Compound & Symmetry & System & Method & Result \\
\hline
Zr$_2$V$_3$Ir intermetallic & P6$_3$/mmc & neutral vanadium on the iridium site, 36-atom cell, from the pure elements & PET-MAD-S 1.6 (machine-learned potential) & E$_f$ 2.85 eV \\
LaAgIn5 & P4/mmm & - & r2SCAN+SOC & N(E) within ~0.4 eV of E$_F$ 0.421 states/eV per atom \\
CoCuSnBi & P3m1 & (11-20) surface, 6.1 Å film & SevenNet-l3i5 (machine-learned potential) & E$_{surf}$ 0.84 J m-2 \\
Ba$_6$Pt$_2$Au intermetallic & P-31m & - & r2SCAN+D3(BJ) & N(E) within ~0.4 eV of E$_F$ 0.668 states/eV per atom \\